trigonal lithium hexafluorohafnate (Li2HfF6) [P-31m, no. 162], under 3 GPa by LDA => orientationally averaged electronic relative permittivity ε_r,∞ 2.361, orientationally averaged refractive index in the long-wavelength limit 1.537, optical birefringence (extraordinary minus ordinary) 0.006